First-principles data

Task: estimate the r2SCAN-D4/SMD//B3LYP-D4 result for the aqueous cleavage of the Al-O bond of Al(OH)F(H2O)-OAl(OH)2(H2O) (a cluster model of Al2O3) by HF with H3O⁺ (3 further explicit waters, etchant at 1 mol/L, its parts already together, a path on which the metal first binds the new group) (remark: this method missed its lab check; the metal has fewer neighbors than in many solids, so may react far more easily than its film; the metal may hold too few waters; ωB97M-V's barriers on metals are below measured ones; forms with a further bridge, which can be much lower, were left out).
Answer: Gibbs free energy barrier at 25 °C (largest rise from the reactants or any preceding minimum) 50.9 kJ/mol and log10 of the pseudo-first-order Eyring rate constant per bond in s⁻¹ at 25 °C and 1 mol/L preassociated etchant 3.9

Q: What does a collision-limit estimate on PBE0-D3(BJ) give for the gas-phase reaction BMe2(OtBu) → BMe(OtBu) + Me (remark: not checked against measurements)?
A: The common logarithm of an upper bound on the high-pressure-limit rate constant in s⁻¹ at 200 °C is -25.8, the common logarithm of an upper bound on the high-pressure-limit rate constant in s⁻¹ at 300 °C is -18.0 and the common logarithm of an upper bound on the high-pressure-limit rate constant in s⁻¹ at 400 °C is -12.6.